DFT results

Formula & Symmetry & Theory & Remark & E_f [eV atom⁻¹] \\
\hline
LaPdZn₂ & No. 160 & DFT-r2SCAN & - & -0.55 \\
In5NAs3Sb & R3m & r2SCAN+SOC & doubtful: it includes the strain energy of another functional's geometry & -0.12 \\
LiAgAsCl₆ & No. 5 & DFT (LDA) & doubtful: it includes the strain energy of another functional's geometry & -0.95 \\
Ba₄SiP & No. 123 & DFT-r2SCAN & - & -0.73 \\
Mn2FeAl3 & P4/mmm & DFT-r2SCAN & doubtful & -0.25 \\
W2Al2S7O & Imm2 & rev-vdW-DF2 & doubtful: it includes the strain energy of another functional's geometry & -0.90 \\
ordered Sr₀.₇₅Ca₀.₂₅Se₂ & No. 3 & OFR2 & - & -1.42 \\
SnAs₃ & No. 25 & MACE-MPA-0 (machine-learned potential) & doubtful: it relaxed to a cell whose proportions differ from the given one's by over 8% & 0.00 \\